Simulation summary

SeTeW (P-1), P-1-ordered; MACE-MPA-0 (machine-learned potential) (remark: doubtful: it includes the strain energy of another functional's geometry); formation energy from the elements -0.29 eV per atom
BiLaNa2S4 (P-1), ε_[001] = -2%, uniaxial; GGA-PBEsol; V/N 23.8 A^3/atom
CoFeRu4Sc6 (P4/mmm), +3% strain along [100], no Poisson relaxation; HSE; D(E) averaged from about 0.4 eV below to about 0.4 eV above EF 0.435 states/eV per atom; spin polarisation in the vicinity of the Fermi level -15.75 %; maximum local spin moment 3.105 μB
InRhRuTi (F-43m); GGA-PBEsol; V/N 15.1 A^3/atom
Ge3Pt2Se5 (R-3m), at 3 GPa; r²SCAN; relative volume change -3.246 %
BaAuZn2Ga (I4mm); r²SCAN; formation energy from the elements -0.46 eV per atom
Bi2ClS4Sc (C2/m); GGA-PBEsol; bulk modulus K 53 GPa
Zr2Cu3Ga (Fmmm); r²SCAN; density ρ 7.760 g/cm3
1:2 ordered perovskite barium magnesium tantalate; r²SCANh; theoretical minimum direct band gap 4.901 eV
Ag7Al (Fmmm); GGA-PBEsol; lowest zone-centre optic mode frequency (negative when imaginary) 60.08 cm^-1
CdAl4SbAs3Se (Pm), +0.75% biaxial strain in the (100) plane; PBE0-1/3; theoretical VBM–CBM gap 2.79 eV
NpSi2 (C2/c), +3% biaxial strain in the (010) plane; GGA-PBEsol; D(E) averaged from about 0.4 eV below to about 0.4 eV above EF 1.899 states/eV per atom; maximum local spin moment 3.380 μB; energy relative to the unstrained structure 27.22 meV atom⁻¹; direction-averaged in-plane stress σip (positive for tension) 7.716 GPa
C3H5N3O4 (Cc), at 6 GPa; PET-MAD-S 1.6+D3(BJ) (machine-learned potential); lowest zone-centre optic mode frequency (negative when imaginary) 82.90 cm^-1
AlIn4Sb3As2 (R3m); PET-OMat-S (machine-learned potential); stiffness matrix element C44 18.52 GPa; Poisson's ratio (Voigt–Reuss–Hill average) 0.296; theoretical Vickers hardness (Hv, empirical model) 3.105 GPa; aggregate compressional wave velocity VP 3.719 km s⁻¹; vt (polycrystal) 2.003 km s⁻¹; Debye characteristic temperature from elastic data 208.7 K
Al3As4In3P2 (P3m1); MS1; median of the optical transition energies 4.442 eV
BGe2Mn6 (P-62m), ε_[11-20] = +0.5%, uniaxial; GGA-PBEsol; theoretical VBM–CBM gap 0.00 eV